First-principles data

We ran r²SCAN on AlCr2Ti2C3 MAX phase and found that its mean atomic volume is 10.9 Å³ per atom.